Simulation summary

| formula | system | functional | remark | bulk energy of the parent phase with respect to monoclinic P21/c bulk [meV per cation] |
|---|---|---|---|---|
| free-standing Hf₀.₅Zr₀.₅O₂ slab (parent phase: tetragonal P42/nmc, orientation: (100), cation layers: 8) | top and bottom each with 3 extra O as peroxide per 37 Å² cell, alternating atomic layers of Hf and Zr, (hkl) in the 3.6 × 3.6 × 5.2 Å setting | r2SCAN+rVV10 | not checked against measurements | 94.5 |